Computed values

We ran RPBE on a neutral missing Sb atom in ordered InSb0.5As0.5 (P-4m2, no. 115) (32-atom cell, μi = μi(pure element)) (remark: doubtful: it includes the strain energy of another functional's geometry) and found that its ΔEf is 1.85 eV. When a neutral missing P atom (site 4 of 5) in Ga4Al2P5Sb (P1, no. 1) (24-atom cell, μi = μi(pure element)) is calculated with PBEsol, the ΔEf is 2.84 eV. We ran r2SCAN on a neutral Sc vacancy (site 1 of 3) in YSc3AlN5 (Cm) (50-atom cell, from the pure elements) and found that its ΔEf is 9.48 eV. When a neutral missing Pt atom (next to 3 In and 6 Y) in YPtIn (P31m, no. 157) (27-atom cell, μi = μi(pure element)) is calculated with PBEsol, the ΔEf is 2.69 eV. When a neutral missing Te atom (site 2 of 5) in ordered Cd0.8Zn0.2Te (Cm, no. 8) (30-atom cell, μi = μi(pure element)) is calculated with r2SCAN, the ΔEf is 2.84 eV. When a neutral missing C atom (next to 3 Ti and 3 V) in Ti3VSi2C2 (P3m1, no. 156) (32-atom cell, μi = μi(pure element)) is calculated with PBEsol (remark: doubtful), the ΔEf is 2.56 eV. We ran SevenNet-l3i5+D3(BJ) (machine-learned potential) on a neutral missing Ti atom in TiSn2SSe5 (P3m1, no. 156) (36-atom cell, μi = μi(pure element)) and found that its ΔEf is 5.30 eV. When a neutral Ag-on-Bi antisite in beta-AgBiSe2 (28-atom cell, μi = μi(pure element)) is calculated with LDA (remark: doubtful: it includes the strain energy of another functional's geometry), the ΔEf is 1.17 eV. We ran LDA on a neutral Mg vacancy in Mg3Cu3As4 (P-43m) (40-atom cell, from the pure elements) (remark: doubtful: it includes the strain energy of another functional's geometry) and found that its ΔEf is 1.64 eV. We ran PET-OMat-S (machine-learned potential) on a neutral Te-on-S antisite in ordered CdS0.25Se0.25Te0.5 (R3m, no. 160) (32-atom cell, μi = μi(pure element)) and found that its ΔEf is 0.23 eV. When a neutral In vacancy (site 1 of 4) in In4Ga2P3As3 (P1) (24-atom cell, from the pure elements) is calculated with LDA (remark: doubtful: it includes the strain energy of another functional's geometry), the ΔEf is 3.81 eV. We ran AM05 on a neutral Ge vacancy (site 7 of 7) in Ge7Si5 (Cm) (36-atom cell, Ge-rich) (remark: doubtful: it includes the strain energy of another functional's geometry) and found that its ΔEf is 3.55 eV. When neutral interstitial Rb in vacancy-ordered double perovskite Rb2WCl6 (Fm-3m, no. 225) (36-atom cell, μi = μi(pure element)) is calculated with PBEsol, the ΔEf is 0.21 eV. We ran PBE on a neutral missing O atom (site 2 of 4) in La-123 (Ba2LaCu3O7) (26-atom cell, μi = μi(pure element)) and found that its ΔEf is 0.83 eV. When neutral interstitial C in ScNbSi4 (I4/mmm, no. 139) (24-atom cell, μi = μi(pure element)) is calculated with PBEsol, the ΔEf is 1.19 eV. We ran r2SCAN on neutral interstitial H in MgSc7 (P-6m2, no. 187) (supercell of 24 atoms, under scandium-rich conditions) and found that its ΔEf is -0.83 eV.